compound; system; method; remark; result
Si dangling-bond defect of the Si_2O≡Si type near the interface of HfSiO₄ on Si(001); 0.6 Å into the Si from interface 2, the lower (001) face of Si against HfSiO4, total charge 0, reaction: Si-H + H′2 → Si-H′ + HH′; DFT-HSE06; "one path at one site in one model; this method missed its lab check"; "initial-state energy relative to the isolated neutral passivated site and gas-phase H₂ 0.23 eV; ETS − [E(neutral passivated site) + E(H₂, gas)] 2.25 eV; final-state energy relative to the isolated neutral passivated site and gas-phase H₂ 0.22 eV"
Si2=N• dangling bond near the Si₃N₄/polar Al₀.₂₅Ga₀.₇₅N interfaces; 2.4 Å into the amorphous Si3N4 from interface 2, the N face, (000-1), of Al0.25Ga0.75N against Si3N4, total charge 0, reaction: N-H + H′2 → N-H′ + HH′; RPBE; "one path at one site in one model; an end point may not be fully relaxed; not checked against measurements"; initial-state energy relative to the isolated neutral passivated site and gas-phase H₂ 0.78 eV
Si dangling bond back-bonded to three Si atoms near the HfO₂/Si(001) interface; 0.6 Å into the Si from interface 1, the upper (001) face of Si against HfO2, total charge 0, reaction: Si-H + H′2 → Si-H′ + HH′; RPBE; "one path at one site in one model; an end point may not be fully relaxed; the same calculation in HSE06 missed its lab check"; "initial-state energy relative to the isolated neutral passivated site and gas-phase H₂ 0.71 eV; final-state energy relative to the isolated neutral passivated site and gas-phase H₂ 0.75 eV"
Hf3≡O• dangling bond near the a-HfO₂/1L WS₂ interface; 1.8 Å into the amorphous HfO2 from interface 1, total charge 0, reaction: O-H + H′2 → O-H′ + HH′; HSE06+D3(BJ); "one path at one site in one model; an end point may not be fully relaxed; the path dips below its start; not checked against measurements"; initial-state energy relative to the isolated neutral passivated site and gas-phase H₂ -0.07 eV
Ge dangling bond back-bonded to three Ge atoms near the GeO₂/Ge(001) interface; 1.5 Å into the Ge from interface 2, total charge 0, reaction: Ge-H + H′2 → Ge-H′ + HH′; DFT-HSE06; "one path at one site in one model; not checked against measurements"; "initial-state energy relative to the isolated neutral passivated site and gas-phase H₂ 0.31 eV; final-state energy relative to the isolated neutral passivated site and gas-phase H₂ 0.32 eV"